rev-vdW-DF2 predicts that Ti(CH3CH(CH3)O)4 adsorbed on Si-terminated C54-TiSi2(111) precovered with 3.3 N(CH3)2 per nm² (1.82 nm² cell) has a longest C-C bond length within the adsorbate of 1.53 Å, a longest Ti-O bond length within the adsorbate of 1.82 Å and a C-O bond length within the adsorbate of 1.42 Å.